Calculations on P substituting for Ni at the Σ3 (112)[1-10] symmetric tilt grain boundary in CsCl-type NiAl (1.24 solute atoms per nm²) with PBEsol (remark: not checked against measurements) yield a segregation energy from the same sort of site in bulk NiAl (negative if bound) at the most stable site of -0.76 eV.